DFT-HSE06 predicts that the (10-10) surface plane of Mg3Y3CuGe2 (space group P-62m, hexagonal) (6.2 Å film) (remark: doubtful) has an average DOS within approximately ±0.2 eV of the Fermi level of 0.475 states/eV per atom.
PBEsol+D3(BJ) predicts that the (100) surface plane of NpAl4 (space group Imma, orthorhombic) (8.8 Å film) (remark: not the ground state; doubtful) has an average DOS within approximately ±0.2 eV of the Fermi level of 1.875 states/eV per atom and a spin polarization near EF of 67.79 %.
HISS gives a slab cut parallel to the (101) plane of VMo4Si3 (about 11 Å thick (on the ordered crystal's own axes), with Nb for the outermost Mo) an average DOS within approximately ±0.2 eV of the Fermi level of 0.473 states/eV per atom.
DFT-HSE06 gives LaSnSe (space group P4/nmm) an average DOS within approximately ±0.2 eV of the Fermi level of 0.372 states/eV per atom.
HISS gives Rh8Co (space group I4/mmm) (remark: not the ground state) an average DOS within approximately ±0.2 eV of the Fermi level of 0.662 states/eV per atom, a spin polarization near EF of -20.12 % and a largest local spin magnetic moment μ_spin of 2.447 Bohr magnetons.
DFT-HSE06 predicts that the (010) surface plane of ZrCoSi (space group Pnma, orthorhombic) (7.6 Å film) has an average DOS within approximately ±0.2 eV of the Fermi level of 0.509 states/eV per atom.
DFT (LDA) predicts that Sc5ZrIn4 (space group P4/mmm, tetragonal) has an average DOS within approximately ±0.2 eV of the Fermi level of 0.837 states/eV per atom.
DFT-HSE06 gives the (10-11) surface plane of Co2Al3 (space group R-3m, rhombohedral) (7.1 Å film) an average DOS within approximately ±0.2 eV of the Fermi level of 0.301 states/eV per atom, a spin polarization near EF of -4.68 % and a largest local spin magnetic moment μ_spin of 1.903 Bohr magnetons.
DFT-PBEsol gives a slab cut parallel to the (100) plane of CuZn2Al (about 9 Å thick (on the ordered crystal's own axes)) (remark: doubtful) an average DOS within approximately ±0.2 eV of the Fermi level of 0.291 states/eV per atom.
DFT-HSE06 gives the (11-20) surface plane of Sr2Ca4La (space group P3m1, trigonal) (9.7 Å film) an average DOS within approximately ±0.2 eV of the Fermi level of 1.126 states/eV per atom.
HLE17 gives the (100) surface plane of SrRh2Ga2 (space group P4/nmm, tetragonal) (8.7 Å film) (remark: doubtful) an average DOS within approximately ±0.2 eV of the Fermi level of 0.372 states/eV per atom.
DFT-r2SCAN predicts that the (010) surface of Sc2WBiO8 (space group Cmmm) (6.9 Å film) has an average DOS within approximately ±0.2 eV of the Fermi level of 0.139 states/eV per atom.